{"compound": "Pnma PtSi(100) on Ima2 Sr2In2O5(100)", "method": "r2SCAN+rVV10 with HSE06 band edges", "remark": "this method failed a lab check: a barrier's change between two metals on one substrate", "electron barrier [eV]": 0.05, "hole barrier [eV]": 2.24}
{"compound": "Bi in place of Si at the interface of C49-TiSi2(010) on Si(001)", "system": "1.69×10¹⁴ per cm²", "method": "DFT-r2SCAN", "remark": "the contact is strongly strained; a lone dopant may differ; an idealized interface; this method failed its lab check", "energy relative to the main interface site (in place of Si, in the interior of Si) [eV]": 1.42, "energy relative to the main interface site (in place of Si, in the sixth atomic layer of Si) [eV]": 1.29, "energy relative to the main interface site (in place of Si, in the third atomic layer of Si) [eV]": 0.88, "energy relative to the main interface site (in place of Si, in the second atomic layer of Si) [eV]": 0.52, "energy relative to the main interface site (in place of Si, in the first atomic layer of Si) [eV]": 0.36, "energy relative to the main interface site (in place of Si, in the first atomic layer of C49-TiSi2) [eV]": 0.00}
{"compound": "barium sulfide (100) (Fm-3m)/ditellurium pentoxide (001) (P2_1) stack", "method": "r2SCAN+rVV10", "work of separation [J/m²]": 0.71, "shortest distance across [Å]": 2.53, "interface dipole [eV]": -1.33}
{"compound": "tantalum dioxide (100) (P4_2/mnm)/RbHoS2(10-14) (R-3m) stack", "method": "r2SCAN+rVV10", "shortest distance across [Å]": 2.25, "interface dipole [eV]": 1.91}
{"compound": "Hf2Ga/c-BN(001) Schottky contact", "method": "DFT-r2SCAN", "interface energy [J/m²]": 3.02}
{"compound": "a-SiO2 with a La3W metal gate", "method": "DFT-r2SCAN", "remark": "a learned potential made the glass", "effective work function [eV]": 3.098, "work function of the parted electrode [eV]": 2.688}
{"compound": "a-Al2O3 with a crystalline Pt3Ni metal gate, with 2 O/nm² at the interface", "method": "DFT-r2SCAN", "remark": "a learned potential made the glass; this method failed its lab check", "effective work function [eV]": 5.791}
{"compound": "Ni_Ti at the TiSi(111)/Si(001) interface", "system": "areal density 1.12 × 10¹⁴ cm⁻²", "method": "DFT-r2SCAN", "remark": "another sort of site lies lower; an idealized interface; this method failed its lab check", "segregation energy (from the interior of TiSi) [eV]": -0.97, "shift of the electron barrier (doped less clean) [eV]": 0.01}
{"compound": "a-Si0.9Y0.1O1.67N0.19/gallium nitride gate stack", "method": "r2SCAN with hybrid band edges", "remark": "a learned potential made the glass", "hole barrier [eV]": 1.128}
{"compound": "indium vanadate (010) (Cmcm)/Ba2ZrO4(110) (I4/mmm) stack", "method": "r2SCAN+rVV10", "work of separation [J/m²]": 1.88, "shortest distance across [Å]": 1.68, "interface dipole [eV]": 1.41}
{"compound": "Nb5Se4(100) (I4/m)/Ca3GeO(121) (Imma) stack", "method": "r2SCAN+rVV10", "remark": "this method failed a lab check: work of separation", "work of separation [J/m²]": 0.54}
{"compound": "a-In0.9Hf0.1O1.55/4H-SiC gate stack", "method": "dielectric-dependent PBE0", "remark": "a learned potential made the glass", "calculated insulator gap [eV]": 3.019}
{"compound": "iridium(001)/potassium bromide (110) (rock salt structure) interface", "method": "r2SCAN+rVV10", "spacing [Å]": 2.26}
{"compound": "HgCdTe2(100) (P-4m2) [zincblende (110)]/indium antimonide (110) (F-43m) junction, fit 2", "method": "DFT-HSE06", "remark": "not checked against measurements", "valence offset (film less substrate) [eV]": -0.50, "conduction offset (film less substrate) [eV]": -0.13}
{"compound": "gold(111)/YLF(112) (scheelite structure) interface", "method": "r2SCAN+rVV10", "remark": "this method failed a lab check: a work of adhesion's change between two substrates", "work of separation [J/m²]": 0.39, "work of adhesion (at most twice the metal's surface energy) [J/m²]": 0.39, "contact angle [degrees]": 133}
{"compound": "vertical PtTeSe/molybdenum sulfide selenide heterostructure of monolayers", "method": "r2SCAN+rVV10", "binding energy [meV/Å²]": 16.27, "spacing [Å]": 3.344, "interface dipole [eV]": -0.002}